First-principles data

| compound | case | functional | remark | charge state of lowest formation energy with E_F at the silicon valence band edge [e] | thermodynamically stable charge state for E_F at the Si CBM [e] |
|---|---|---|---|---|---|
| Si dangling bond (backed by three Si) near the interface of HfO2/nitrided SiO2 on Si(001) | 1.1 Å deep in Si, interface 1, top SiO2/Si(001) interface | TASK | one site in one model; shallow levels aren't counted | 1 | -1 |